Computed values

Si: the Si(001) surface with 1 Br, 1 Cl, 1 Si and 1 H added, structure b08bd3
functional: r2SCAN
E − E$_{start}$: -0.53 eV

HfO2: monoclinic HfO2 with 1 F, 1 La and 1 O added, and 1 Hf removed, in charge state −2, structure 5576ba
functional: PBEsol
E − E$_{start}$: 0.40 eV

AlN: AlN with 1 Ge added, and 1 Al and 2 N removed, in charge state −1, structure f6050c
functional: PBEsol
E − E$_{start}$: -1.60 eV